First-principles data

DD-r2SCANH with spin-orbit coupling run on Cs2 Ge1 O4 Sr1 [I-4] finished: DD-r²SCANH direct–fundamental gap difference E_g,dir − E_g = 0.00 eV
DD-r2SCANH with spin-orbit coupling run on As1 Ga2 Li1 Te2 [I-4m2] finished: DD-r²SCANH direct–fundamental gap difference E_g,dir − E_g = 0.00 eV
DD-r2SCANH with spin-orbit coupling run on Cs1 Ga3 S5 [P21/c] finished: DD-r²SCANH direct–fundamental gap difference E_g,dir − E_g = 0.01 eV
DD-r2SCANH with spin-orbit coupling run on Ba1 P1 Rb1 [Pbcn] finished: DD-r²SCANH direct–fundamental gap difference E_g,dir − E_g = 0.07 eV